Calculated properties

According to r2SCAN+rVV10, the (11-20) surface of Ru2CoNi2Al3 in R3m (8.2 Å film) has a total magnetic moment per atom of 0.4 μ_B/atom.
According to HISS, the orthorhombic TlNiO3 (001) surface in Pnma, no. 62 (7.8 Å film) has a total magnetic moment per atom of 0.2 μ_B/atom.
At the HISS level, trigonal Ba3FeSn2O9 in P-3m1, no. 164 shows a total magnetic moment per atom of 0.3 μ_B/atom.
At the r2SCAN level, the (11-20) surface of FeCo4Ni3 in R3m (4.9 Å film) shows a total magnetic moment per atom of 1.7 μ_B/atom.
At the PBEsol level, the rhombohedral Ni3Fe (11-20) surface in R-3m, no. 166 (4.9 Å film) shows a total magnetic moment per atom of 1.2 μ_B/atom.
At the AM05 level, the orthorhombic Rb2VCl3F (100) surface in Immm, no. 71 (10.5 Å film) (remark: not the ground state) shows a total magnetic moment per atom of 0.4 μ_B/atom.
At the PBEsol level, the monoclinic MnCu2Zn6 (001) surface in C2/m, no. 12 (11.3 Å film) (remark: not the ground state) shows a total magnetic moment per atom of 0.3 μ_B/atom.
At the r2SCAN+rVV10 level, monoclinic VFe5C2 in P21, no. 4 (remark: doubtful) shows a total magnetic moment per atom of 1.3 μ_B/atom.
At the HSE06 level, rhombohedral Mn2ZnC in R3m, no. 160 shows a total magnetic moment per atom of 1.3 μ_B/atom.
At the rev-vdW-DF2 level, the cubic Mn3Ir (111) surface in Pm-3m, no. 221 (8.2 Å film) (remark: doubtful: the cells may be in different spin or electronic states, so their differences needn't come from the stated change) shows a total magnetic moment per atom of 0.1 μ_B/atom.
At the r2SCAN+D3(BJ) level, the (11-20) surface of Rb2RhF6 in P-3m1 (11.8 Å film) shows a total magnetic moment per atom of 0.1 μ_B/atom.
According to r2SCAN, the cubic TiW2Mn (110) surface in F-43m, no. 216 (8.6 Å film) (remark: doubtful) has a total magnetic moment per atom of 0.4 μ_B/atom.